Calculated properties

crystal & symmetry & method & remark & ΔH$_{f}$ [eV atom⁻¹] \\
\hline
AlAgSSe & Cc & DFT (LDA) & - & -0.71 \\
WSnS4 & P-6m2 & r2SCAN+rVV10 & - & -0.51 \\
WMoSi4 & Cmmm & RPBE & doubtful: it includes the strain energy of another functional's geometry & -0.38 \\
NiLi$_{3}$Rb$_{2}$O$_{4}$ & Ibam & PBE+U & - & -1.67 \\